DFT results

## O vacancy with added H near the interface of orthorhombic Hf0.5Zr0.5O2(100) on amorphous Al2O3, 0.7 angstroms inside the Al2O3 (amorphous) from interface 1
HSE results
remark: one site in one model; a lower structure may be missing; the passivant doesn't stay bonded at the defect; its depth differs with its charge; not checked against measurements
binding energy (positive if bound) relative to interstitial H 5.4 Å into the amorphous Al2O3 (Fermi level at the VBM of orthorhombic Hf0.5Zr0.5O2): -0.55 eV
binding energy (positive if bound) relative to interstitial H 5.4 Å into the amorphous Al2O3 (Fermi level at mid-gap of orthorhombic Hf0.5Zr0.5O2): -0.55 eV